MnNi9Zn2 in No. 123; r2SCAN meta-GGA; ratio of absorption cross-section to particle volume for a small sphere suspended in water at wavelengths of 400 to 700 nm 16 μm²/μm³; ratio of absorption cross-section to particle volume for a small sphere suspended in water at wavelengths of 700 to 1350 nm 4.2 μm²/μm³
CeCu2In in No. 225; r2SCAN meta-GGA; ratio of absorption cross-section to particle volume for a small sphere suspended in water at wavelengths of 400 to 700 nm 19 μm²/μm³; ratio of absorption cross-section to particle volume for a small sphere suspended in water at wavelengths of 700 to 1350 nm 5.7 μm²/μm³
Sc5Rh2Al4 in No. 55; r2SCAN meta-GGA; ratio of absorption cross-section to particle volume for a small sphere suspended in water at wavelengths of 400 to 700 nm 16 μm²/μm³; ratio of absorption cross-section to particle volume for a small sphere suspended in water at wavelengths of 700 to 1350 nm 5.7 μm²/μm³
LaPdCuAl2 in P4/nmm; r2SCAN meta-GGA; ratio of absorption cross-section to particle volume for a small sphere suspended in water at wavelengths of 400 to 700 nm 25 μm²/μm³; ratio of absorption cross-section to particle volume for a small sphere suspended in water at wavelengths of 700 to 1350 nm 5.7 μm²/μm³
NiCu2Zn2 in Cmmm; r2SCAN meta-GGA; ratio of absorption cross-section to particle volume for a small sphere suspended in water at wavelengths of 400 to 700 nm 21 μm²/μm³; ratio of absorption cross-section to particle volume for a small sphere suspended in water at wavelengths of 700 to 1350 nm 3.5 μm²/μm³
Y3AuAl2 in No. 123; r2SCAN meta-GGA; ratio of absorption cross-section to particle volume for a small sphere suspended in water at wavelengths of 400 to 700 nm 15 μm²/μm³; ratio of absorption cross-section to particle volume for a small sphere suspended in water at wavelengths of 700 to 1350 nm 4.6 μm²/μm³
Ti4ZnGe7 in No. 119; r2SCAN meta-GGA; ratio of absorption cross-section to particle volume for a small sphere suspended in water at wavelengths of 400 to 700 nm 9.4 μm²/μm³; ratio of absorption cross-section to particle volume for a small sphere suspended in water at wavelengths of 700 to 1350 nm 3.7 μm²/μm³
Ba2RhZn4 in No. 139; r2SCAN meta-GGA; ratio of absorption cross-section to particle volume for a small sphere suspended in water at wavelengths of 400 to 700 nm 22 μm²/μm³; ratio of absorption cross-section to particle volume for a small sphere suspended in water at wavelengths of 700 to 1350 nm 9.1 μm²/μm³